DFT results

We ran PBEsol0 on neutral As on the P site (site 1 of 2) in Ga6P2As3Sb (P3m1, trigonal) (36 atoms/cell) (remark: doubtful) and found that its calculated maximum gap around the Fermi energy is 0.821 eV and its calculated highest occupied to lowest unoccupied eigenvalue gap is 0.821 eV.
We ran PBE+D3(BJ) on a neutral vacant Ga site (site 7 of 8) in ordered GaSe0.875S0.125 (P1, triclinic) (32 atoms/cell) and found that its calculated maximum gap around the Fermi energy is 0.860 eV and its calculated highest occupied to lowest unoccupied eigenvalue gap is 0.000 eV.
When the (11-20) surface of TiTa3C3 (R3m) (6.1 Å film) is calculated with PBE (remark: doubtful: it includes the strain energy of another functional's geometry), the specific surface energy is 3.57 J/m².
We ran PBEsol on neutral Co on the Ni site in CoNiCu4 (R-3m, rhombohedral) (24 atoms/cell) and found that its average outward movement of the atoms coordinating the defect site is 0.003 Å and its maximum change in position of a host atom is 0.004 Å.
We ran rev-vdW-DF2 on a two-dimensional (2D) nanosheet of ordered W0.5Mo0.5Te2 (Pmmn, orthorhombic) (thickness of 2 layers) and found that its electron affinity χ is 3.97 eV.
When a neutral vacant O site (site 2 of 4) in ZrO2 (C2/m, monoclinic) (O-rich case, periodic cell with 36 atoms) is calculated with PBE (remark: doubtful: it includes the strain energy of another functional's geometry), the defect formation energy is 6.24 eV.
We ran PBE on the (110) surface of B2 CoAl (Pm-3m) (4.0 Å film) and found that its density of states within about 0.2 eV of the Fermi energy is 1.432 states/eV per atom.
We ran LDA on substitutional As on the C site in Ti2CO2 (I-4m2, tetragonal) (1 in every 5 substituted) (remark: doubtful: it includes the strain energy of another functional's geometry) and found that its substitution energy E_sub is -1.69 eV.
When the (100) face of PdSeS (P2_12_12_1, orthorhombic) (slab thickness = 8.4 Å) is calculated with PBE (remark: doubtful: it includes the strain energy of another functional's geometry), the specific surface energy is 0.61 J/m².
Experimentally, BaTiO3 (perovskite) has a band gap of 3.2 eV (approximate, undoped). When rhombohedral BaTiO3 (R3m) is calculated with HSE06, the calculated band gap is 3.73 eV.
We ran optB88-vdW on the (110) face of Ni3Sn4 (C2/m, monoclinic) (slab thickness = 11.4 Å) and found that its specific surface energy is 1.23 J/m².
When a sheet of ZnAl2P2I2 is calculated with HSEsol (remark: doubtful), the valence band maximum below the vacuum level is 5.75 eV.